Calculated properties

isolated Al adatom on Zn(0001); transition-state theory on r²SCAN+rVV10 (remark: this method missed its lab check on barriers; only a scale, as the barrier is under 3 kT); single-path hopping rate in the most favourable direction at 25 °C 6.8e+11 s⁻¹; single-path hopping rate in the most favourable direction at 100 °C 8.9e+11 s⁻¹; single-path hopping rate in the most favourable direction at 250 °C 1.2e+12 s⁻¹; single-path hopping rate in the most favourable direction at 400 °C 1.4e+12 s⁻¹
melt-quenched amorphous InGaZnO4 (quench rate 3 K/ps), Ga atom (neighbours O at 1.78, 1.83, 1.85 and 1.95 Å; nearest metal Ga at 3.00 Å; 3.45 Å from the defect) at interstitial H (charge +1; as a hydroxyl; nearest metals In at 2.6 Å, In at 2.6 Å, In at 2.6 Å, Zn at 2.7 Å and Zn at 3.0 Å); r²SCAN (remark: such values missed their lab check; a learned potential made the glass; the sign means little, as η is near 1); ⁷¹Ga quadrupolar coupling constant C_Q -30.2 MHz; asymmetry parameter η of the electric field gradient tensor 0.94
amorphous InGaZnO_x (In/Ga/Zn molar ratio 2/3/1), O atom (bonded to 3 Ga and 1 Zn at 1.94 to 2.11 Å), quenched structure 5, no defects; r²SCAN (remark: such values missed their lab check; a learned potential made the glass); ¹⁷O C_Q 1.64 MHz; asymmetry parameter η of the electric field gradient tensor 0.47
gas-phase protolysis WH2Cp2 + CH3SH → WH(CH3S)Cp2 + H2; ωB97M-V//ωB97X-D3(BJ) (remark: this method missed its lab check on activation energies); activation enthalpy ΔH‡ at 298 K for the singlet pathway from isolated reactants 207.1 kJ mol⁻¹